{"formula": "MnB", "sg": "I41/amd", "case": "Ni substitutional on Mn, 1 in every 16 substituted", "xc": "PBEsol", "density of states within about 0.4 eV of the Fermi level [states/eV per atom]": 0.716, "spin polarisation near the Fermi level [%]": 22.80, "net spin moment of the cell [μB]": 22.34, "largest spin moment on one atom [μB]": 1.674}
{"formula": "Zr4V8W4C7N", "sg": "Fmm2", "xc": "r2SCAN", "density of states within about 0.4 eV of the Fermi level [states/eV per atom]": 0.464, "energy of mixing from ZrV2WN2 and ZrV2WC2 in the Pmma structure [meV/atom]": 9.281}
{"formula": "CaTi2O4", "sg": "Cmcm", "case": "Mn substitutional on Ti, 1 in every 12 substituted", "xc": "r2SCAN", "density of states within about 0.4 eV of the Fermi level [states/eV per atom]": 0.305, "spin polarisation near the Fermi level [%]": -19.75, "net spin moment of the cell [μB]": 3.007, "largest spin moment on one atom [μB]": 4.147}
{"formula": "Zr3AlN", "sg": "Cmcm", "case": "Hf substitutional on Zr (14-fold site), 16.7% Hf substitution", "xc": "PBEsol", "density of states within about 0.4 eV of the Fermi level [states/eV per atom]": 0.595}
{"formula": "La3Rh2", "sg": "R-3", "xc": "r²SCAN+SOC", "density of states within about 0.4 eV of the Fermi level [states/eV per atom]": 0.785}
{"formula": "RuCo2Ni", "sg": "P4/mmm", "case": "Au substitutional on Ru, 25% Au substitution", "xc": "LDA", "density of states within about 0.4 eV of the Fermi level [states/eV per atom]": 1.648, "spin polarisation near the Fermi level [%]": -12.50, "net spin moment of the cell [μB]": 13.22, "largest spin moment on one atom [μB]": 1.276}
{"formula": "D022 NbAl3", "case": "Fe substitutional on Al (site 2 of 2), 1 in every 27 substituted", "xc": "r²SCAN+rVV10", "density of states within about 0.4 eV of the Fermi level [states/eV per atom]": 0.234, "spin polarisation near the Fermi level [%]": -13.14, "net spin moment of the cell [μB]": 4.215, "largest spin moment on one atom [μB]": 3.019}
{"formula": "CaNbPd6", "sg": "P4/mmm", "case": "Mg substitutional on Ca, 1 in every 4 substituted", "xc": "PBEsol", "density of states within about 0.4 eV of the Fermi level [states/eV per atom]": 0.513}
{"formula": "IrPt7", "sg": "Fm-3m", "case": "neutral H interstitial defect, supercell of 32 atoms", "xc": "r²SCAN+SOC", "density of states within about 0.4 eV of the Fermi level [states/eV per atom]": 1.300}
{"formula": "SnGe4Si9", "sg": "R3m", "case": "neutral Ge vacancy (next to 1 Si and 3 Sn), 42-atom cell", "xc": "GFN1-xTB (tight binding)", "density of states within about 0.4 eV of the Fermi level [states/eV per atom]": 0.199}
{"formula": "Ba2BiAs5", "sg": "Cm", "xc": "PBEsol", "density of states within about 0.4 eV of the Fermi level [states/eV per atom]": 0.196, "energy of mixing from BaAs3 and BaBi3 in the C2/m structure [meV/atom]": 4.981}
{"formula": "AuBiOS", "sg": "Cmme", "xc": "r2SCAN", "density of states within about 0.4 eV of the Fermi level [states/eV per atom]": 0.043}
{"formula": "β-Ti3Au", "sg": "Pm-3n", "case": "Cu substitutional on Ti, 1 in every 24 substituted", "xc": "PBEsol", "density of states within about 0.4 eV of the Fermi level [states/eV per atom]": 1.069}
{"formula": "Ti3AlC2", "sg": "P63/mmc", "case": "Au substituting for Al, 12.5% Au", "xc": "PBEsol", "density of states within about 0.4 eV of the Fermi level [states/eV per atom]": 0.365}
{"formula": "W2Mo13", "sg": "P-1", "case": "neutral missing Mo atom (site 6 of 7), supercell of 30 atoms", "xc": "PBEsol", "density of states within about 0.4 eV of the Fermi level [states/eV per atom]": 0.647}
{"formula": "CsCl-type LaIn", "xc": "vdW-DF-cx", "density of states within about 0.4 eV of the Fermi level [states/eV per atom]": 0.766}
{"formula": "TaW3S2Se6", "sg": "Pm", "xc": "r²SCAN+rVV10+SOC", "density of states within about 0.4 eV of the Fermi level [states/eV per atom]": 0.230}
{"formula": "SrTa3O6", "sg": "R3m", "xc": "r2SCAN", "density of states within about 0.4 eV of the Fermi level [states/eV per atom]": 0.387}
{"formula": "Ti2C", "sg": "I41/amd", "case": "B substituting for C, 1 in 8", "xc": "HSE06", "density of states within about 0.4 eV of the Fermi level [states/eV per atom]": 0.376}
{"formula": "Y3Pt12Sn", "sg": "P4/mmm", "case": "neutral interstitial Sn, supercell of 32 atoms", "xc": "PBEsol", "density of states within about 0.4 eV of the Fermi level [states/eV per atom]": 0.404}
{"formula": "Zr3AlC2 MAX phase", "case": "Ti substitutional on Al, 1 in every 6 substituted", "xc": "PBEsol", "density of states within about 0.4 eV of the Fermi level [states/eV per atom]": 0.396}
{"formula": "La2AsSe", "sg": "P4/mmm", "case": "neutral Se interstitial, 32-atom cell", "xc": "vdW-DF3-opt1", "density of states within about 0.4 eV of the Fermi level [states/eV per atom]": 0.341}
{"formula": "Ba2AgAuO4", "sg": "P4/mmm", "xc": "PBEsol", "density of states within about 0.4 eV of the Fermi level [states/eV per atom]": 0.617}
{"formula": "TiWSi", "sg": "Pnma", "xc": "HSE06", "density of states within about 0.4 eV of the Fermi level [states/eV per atom]": 0.339}
{"formula": "Hf3ZnGa3", "sg": "C2/m", "case": "Ge substitutional on Ga (next to 1 Ga, 5 Hf and 3 Zn), 1 in every 18 substituted", "xc": "PBEsol", "density of states within about 0.4 eV of the Fermi level [states/eV per atom]": 0.487}
{"formula": "Ba5As2P", "sg": "Ama2", "xc": "r2SCAN", "density of states within about 0.4 eV of the Fermi level [states/eV per atom]": 0.341}
{"formula": "rock-salt ScS", "xc": "r²SCAN+D3(BJ)-ATM", "density of states within about 0.4 eV of the Fermi level [states/eV per atom]": 0.535}
{"formula": "Nb3W4Mo4", "sg": "C2/m", "xc": "r2SCAN", "density of states within about 0.4 eV of the Fermi level [states/eV per atom]": 0.456}
{"formula": "perovskite LiNiH3", "case": "neutral B interstitial defect, supercell of 40 atoms", "xc": "HSE06", "density of states within about 0.4 eV of the Fermi level [states/eV per atom]": 0.114}
{"formula": "SrMg6Zn4", "sg": "P-6m2", "case": "Al substituting for Mg (12-fold site), 1 in 18", "xc": "r²SCAN+SOC", "density of states within about 0.4 eV of the Fermi level [states/eV per atom]": 0.339}
{"formula": "Ti2WMoC3", "sg": "P1", "xc": "r²SCAN+SOC", "density of states within about 0.4 eV of the Fermi level [states/eV per atom]": 0.348}
{"formula": "Ti2TaNbC4", "sg": "P4mm", "case": "Hf substituting for Ti (site 1 of 2), 1 in 8", "xc": "r²SCAN+SOC", "density of states within about 0.4 eV of the Fermi level [states/eV per atom]": 0.265}